Calculated properties

MEAM (force field) gives the (100) surface of V2Ni3 (Cmcm) (film 6.3 angstroms in thickness) a surface formation energy of 2.37 J m-2.
PBEsol predicts that the (001) surface of Fe2GeO5 (Cmcm) (film 14.2 angstroms in thickness) has a surface formation energy of 0.61 J m-2.
PBEsol+SOC gives the (0001) surface of Pd3Cu (P6_3/mmc) (film 8.9 angstroms in thickness) a surface formation energy of 1.61 J m-2.
PET-OMat-S (machine-learned potential) predicts that the (11-20) surface of W4Mo3 (R3m) (film 11.1 angstroms in thickness) has a surface formation energy of 3.04 J m-2.
PBEsol predicts that the (11-20) surface of Hf4GeC2Bi (P-6m2) (film 5.0 angstroms in thickness) has a surface formation energy of 2.10 J m-2.
PET-MAD-S 1.6 (machine-learned potential) predicts that the (110) surface of RhPdZnGa (F-43m) (film 8.5 angstroms in thickness) has a surface formation energy of 1.44 J m-2.
HSE06 gives the (100) surface of Mg2InBi (Pmmn) (film 10.6 angstroms in thickness) (remark: doubtful: it includes the strain energy of another functional's geometry) a surface formation energy of 0.29 J m-2.
r2SCAN predicts that the (11-20) surface of Pb2CGe (R3m) (6.1 Å film) has a surface formation energy of -0.13 J m-2.